Zr4Zn3Al in P4/mmm by r²SCAN → ΔEf -0.34 eV atom⁻¹